First-principles data

Within HLE16, Lu3NbO7 [Cmcm] (remark: doubtful) is found to have an average electron effective mass of 1.93 m₀.
Within GW (G0W0@HSE06), KYHfTiO6 [F-43m, cubic] is found to have a theoretical E_g (direct) of 4.305 eV.